Simulation summary

F-43m InAs with [Y_In] = 1.1×10²¹ cm⁻³ (6.25% of In sites), ordered neutral dopants, r2SCAN+rVV10 lattice parameters of the pristine host, spin-orbit coupling neglected | HSE06 on r2SCAN geometries (remark: not checked against measurements) | folding-corrected conduction band slope dE/dk relative to the undoped band's, at the energy one electron per dopant would fill up to: 1.02 | Bloch spectral weight of the unfolded CB where EF would lie if each dopant donated one electron: 85 % | Y contribution to the conduction band at the energy reached by filling it with one electron per dopant: 4.2 % | site-projected conduction-band weight (replaced atom, before doping, at the level reached with one electron per dopant): 3.3 %
heavily aluminum-doped ZnO (P63mc, 6.25% of the zinc replaced, 2.6×10²¹ dopant atoms/cm³), periodic charge-neutral doping, pristine r2SCAN lattice constants, SOC not included | HSE06 on r2SCAN geometries (remark: not checked against measurements) | doped-to-undoped band velocity ratio at the Fermi surface, corrected for supercell band folding: 1.02 | unfolded spectral weight at the Fermi level: 97 % | Al-derived fraction of the band at the Fermi level EF: 1.8 % | site-projected band weight at the Fermi surface (replaced atom, before doping): 2.7 %
GaAs (F-43m) with Be on 1.56% of the Ga sites (3.4×10²⁰ cm⁻³), periodic array of neutral dopants, at the undoped r2SCAN lattice, no spin-orbit coupling | TASK on r2SCAN geometries (remark: not checked against measurements) | doped-to-undoped band velocity ratio at the Fermi surface, corrected for supercell band folding: 0.99 | unfolded spectral weight at the Fermi level: 99 % | Be-derived fraction of the band at the Fermi level EF: 0.3 % | site-projected band weight at the Fermi surface (replaced atom, before doping): 0.4 %
InGaZnO4 (R3m) with [Lu_Zn] = 7.7×10²⁰ cm⁻³ (6.25% of all Zn sites), crystalline, Ga and Zn in distinct layers, ordered neutral dopants, lattice constants fixed at pristine r2SCAN values, SOC neglected | TASK on r2SCAN geometries (remark: not checked against measurements) | doped-to-undoped band velocity ratio at the Fermi surface, corrected for supercell band folding: 1 | unfolded spectral weight at the Fermi level: 99 % | Lu-derived fraction of the band at the Fermi level EF: 0.5 % | site-projected band weight at the Fermi surface (replaced atom, before doping): 0.5 %